Simulation summary

Task: estimate the HISS result for an interstitial N2 molecule in amorphous In-Ga oxide (In:Ga = 3:1) (at a site beside a void where it rests at charge 0 as an N2 molecule, with N bonded to In at 2.60 Å, and N bonded to In at 2.49 Å, Fermi level at the conduction band minimum, against N2 gas) (remark: a learned potential made the glass; not checked against measurements; without dispersion; one site in one model).
Answer: formation energy of the defect in the 0 charge state 1.93 eV

Task: estimate the DLPNO-CCSD(T)/CBS//B3LYP-D4 plus ωB97M-V/SMD solvation result for the silicon nitride wet-etch step in which H2O cleaves the Si-N bond of the model cluster SiF$_{3}$-NH$_{2}$ in aqueous solution (+3 explicit H2O, pure H2O, associative) (remark: this method missed its lab check; in ωB97M-V/SMD it lies below a neighboring minimum, so is no barrier from that side).
Answer: G$_{rel}$ of the 2nd TS (H transfer, 25 °C, reference: reactants at infinite separation) 26.4 kJ mol⁻¹ and TS3 Gibbs energy vs. free reactants (2 H transfers, 25 °C) 25.5 kJ mol⁻¹